First-principles data

We ran r2SCAN+rVV10 with HSE06 band edges on CsAgO(110) [I4/m]/BiO2(100) [C2/c] and found that its valence band offset of CsAgO with respect to BiO2 is 1.29 eV and its conduction band offset of CsAgO with respect to BiO2 is 1.72 eV.
When ZnTe(110) [F-43m]/SrCN2(11-20) [R-3m] is calculated with r2SCAN+rVV10 with HSE06 band edges, the valence band offset of ZnTe with respect to SrCN2 is 1.52 eV and the conduction band offset of ZnTe with respect to SrCN2 is -0.853 eV.
We ran r2SCAN+rVV10 with HSE06 band edges on Fd-3m Si(110) on Cmce BaSiN2(010) and found that its valence band offset of Si with respect to BaSiN2 is -0.0628 eV and its conduction band offset of Si with respect to BaSiN2 is -3.08 eV.
We ran r2SCAN+rVV10 with HSE06 band edges on NaBr(100) [Fm-3m]/InGaSb2(001) [P-4m2] [zincblende (100)] and found that its valence band offset of NaBr with respect to InGaSb2 is -3.37 eV and its conduction band offset of NaBr with respect to InGaSb2 is 1.86 eV.
We ran r2SCAN+rVV10 with HSE06 band edges on SnS2(0001) [P-3m1]/Bi2Se3(0001) [R-3m] and found that its valence band offset of SnS2 with respect to Bi2Se3 is -1.37 eV and its conduction band offset of SnS2 with respect to Bi2Se3 is 0.692 eV.
When AgBr(111) [Fm-3m]/La2O2S(0001) [P-3m1] is calculated with r2SCAN+rVV10 with HSE06 band edges, the valence band offset of AgBr with respect to La2O2S is 0.0619 eV and the conduction band offset of AgBr with respect to La2O2S is -2.08 eV.
When InSe(0001) [P63/mmc]/K2PdCl4(100) [P4/mmm] is calculated with r2SCAN+rVV10 with HSE06 band edges, the valence band offset of InSe with respect to K2PdCl4 is 0.454 eV and the conduction band offset of InSe with respect to K2PdCl4 is -1.47 eV.
When Fm-3m CeO2(111) on P63/m Si3N4(0001) is calculated with r2SCAN+rVV10 with HSE06 band edges, the valence band offset of CeO2 with respect to Si3N4 is -1.99 eV and the conduction band offset of CeO2 with respect to Si3N4 is -4.30 eV.
When AgCl(100) [Fm-3m]/CaO(100) [Fm-3m] is calculated with r2SCAN+rVV10 with HSE06 band edges, the valence band offset of AgCl with respect to CaO is -0.260 eV and the conduction band offset of AgCl with respect to CaO is -3.21 eV.
We ran r2SCAN+rVV10 with HSE06 band edges on Pm-3m CsBr(110) on Fm-3m Na2Te(110) and found that its valence band offset of CsBr with respect to Na2Te is -1.93 eV and its conduction band offset of CsBr with respect to Na2Te is 0.919 eV.
When F-43m ZnS(111)A on P63/mmc GaSe(0001) is calculated with r2SCAN+rVV10 with HSE06 band edges, the valence band offset of ZnS with respect to GaSe is 0.110 eV and the conduction band offset of ZnS with respect to GaSe is 1.72 eV.
When NaCl(100) [Fm-3m]/AgIn5Se8(001) [P-42m], fit 2 is calculated with r2SCAN+rVV10 with HSE06 band edges, the valence band offset of NaCl with respect to AgIn5Se8 is -1.85 eV and the conduction band offset of NaCl with respect to AgIn5Se8 is 3.65 eV.
When GaS(0001) [P63/mmc]/BeS(110) [F-43m], fit 2 is calculated with r2SCAN+rVV10 with HSE06 band edges, the valence band offset of GaS with respect to BeS is 1.10 eV and the conduction band offset of GaS with respect to BeS is -0.705 eV.
When C2/c BiVO4(010) on R-3c Ga2O3(01-12) is calculated with r2SCAN+rVV10 with HSE06 band edges, the valence band offset of BiVO4 with respect to Ga2O3 is 0.738 eV and the conduction band offset of BiVO4 with respect to Ga2O3 is -0.758 eV.
We ran r2SCAN+rVV10 with HSE06 band edges on Si(100) [Fd-3m]/Te(10-10) [P3121] and found that its valence band offset of Si with respect to Te is -0.814 eV and its conduction band offset of Si with respect to Te is -0.110 eV.
We ran r2SCAN+rVV10 with HSE06 band edges on Fm-3m RbCl(100) on P212121 GeF2(011) and found that its valence band offset of RbCl with respect to GeF2 is -0.307 eV and its conduction band offset of RbCl with respect to GeF2 is 0.843 eV.
When SnO(001) [P4/nmm]/CuGaSe2(110) [I-42d] is calculated with r2SCAN+rVV10 with HSE06 band edges, the valence band offset of SnO with respect to CuGaSe2 is 0.310 eV and the conduction band offset of SnO with respect to CuGaSe2 is -0.812 eV.
When RbYS2(0001) [R-3m]/La3TaO7(110) [Cmcm] is calculated with r2SCAN+rVV10 with HSE06 band edges, the valence band offset of RbYS2 with respect to La3TaO7 is -0.0376 eV and the conduction band offset of RbYS2 with respect to La3TaO7 is -1.74 eV.
When Nd2O3(01-11) [P-3m1]/Ca2SnO4(010) [Pbam], fit 2 is calculated with r2SCAN+rVV10 with HSE06 band edges (remark: 4f levels left out), the valence band offset of Nd2O3 with respect to Ca2SnO4 is 0.275 eV and the conduction band offset of Nd2O3 with respect to Ca2SnO4 is 1.07 eV.
When P63mc BeO(11-20) on P63mc CuI(10-10) is calculated with r2SCAN+rVV10 with HSE06 band edges, the valence band offset of BeO with respect to CuI is -3.26 eV and the conduction band offset of BeO with respect to CuI is 3.74 eV.
We ran r2SCAN+rVV10 with HSE06 band edges on RbF(100) [Fm-3m]/SrTiO3(100) [Pm-3m], fit 2 and found that its valence band offset of RbF with respect to SrTiO3 is -2.34 eV and its conduction band offset of RbF with respect to SrTiO3 is 2.06 eV.
We ran r2SCAN+rVV10 with HSE06 band edges on CaF2(110) [Fm-3m]/PbTi3O7(100) [P21/m], fit 3 and found that its valence band offset of CaF2 with respect to PbTi3O7 is -3.67 eV and its conduction band offset of CaF2 with respect to PbTi3O7 is 2.54 eV.
We ran r2SCAN+rVV10 with HSE06 band edges on GeSe(001) [Pnma]/Sb2Te3(0001) [R-3m] and found that its valence band offset of GeSe with respect to Sb2Te3 is 0.00725 eV and its conduction band offset of GeSe with respect to Sb2Te3 is 1.13 eV.
We ran r2SCAN+rVV10 with HSE06 band edges on MgO2H2(0001) [P-3m1]/Al2O3(0001) [R-3c] and found that its valence band offset of MgO2H2 with respect to Al2O3 is -1.83 eV and its conduction band offset of MgO2H2 with respect to Al2O3 is -3.48 eV.
We ran r2SCAN+rVV10 with HSE06 band edges on BaF2(111) [Fm-3m]/PbS(111) [Fm-3m] and found that its valence band offset of BaF2 with respect to PbS is -5.39 eV and its conduction band offset of BaF2 with respect to PbS is 3.00 eV.
We ran r2SCAN+rVV10 with HSE06 band edges on NaF(100) [Fm-3m]/HfO2(11-1) [P21/c] and found that its valence band offset of NaF with respect to HfO2 is -2.78 eV and its conduction band offset of NaF with respect to HfO2 is 0.391 eV.
When CdS(110) [F-43m]/Ge(100) [Fd-3m], fit 2 is calculated with r2SCAN+rVV10 with HSE06 band edges, the valence band offset of CdS with respect to Ge is -1.83 eV and the conduction band offset of CdS with respect to Ge is -0.393 eV. When the interface of Ge with CdS is measured, the valence band offset is 1.75 eV (Ge's edge is the higher, amorphous Ge on cleaved CdS, photoemission) and the conduction band offset is 0 eV (in size, amorphous Ge on cleaved CdS, photoemission).
When TlBr(110) [Pm-3m]/Si(110) [Fd-3m] is calculated with r2SCAN+rVV10 with HSE06 band edges, the valence band offset of TlBr with respect to Si is -1.34 eV and the conduction band offset of TlBr with respect to Si is -0.606 eV.
When LiF(100) [Fm-3m]/KN3(112) [I4/mcm] is calculated with r2SCAN+rVV10 with HSE06 band edges, the valence band offset of LiF with respect to KN3 is -3.62 eV and the conduction band offset of LiF with respect to KN3 is 2.71 eV.
We ran r2SCAN+rVV10 with HSE06 band edges on Al2O3(01-12) [R-3c]/SiO2(100) [I-42d], fit 2 and found that its valence band offset of Al2O3 with respect to SiO2 is 1.05 eV and its conduction band offset of Al2O3 with respect to SiO2 is 1.42 eV.
We ran r2SCAN+rVV10 with HSE06 band edges on R-3m NaYS2(10-14) on Cmme Pb2OClF(010) and found that its valence band offset of NaYS2 with respect to Pb2OClF is 1.11 eV and its conduction band offset of NaYS2 with respect to Pb2OClF is 0.959 eV.
We ran r2SCAN+rVV10 with HSE06 band edges on LiCl(100) [Fm-3m]/PtS(101) [P42/mmc] and found that its valence band offset of LiCl with respect to PtS is -2.83 eV and its conduction band offset of LiCl with respect to PtS is 3.50 eV.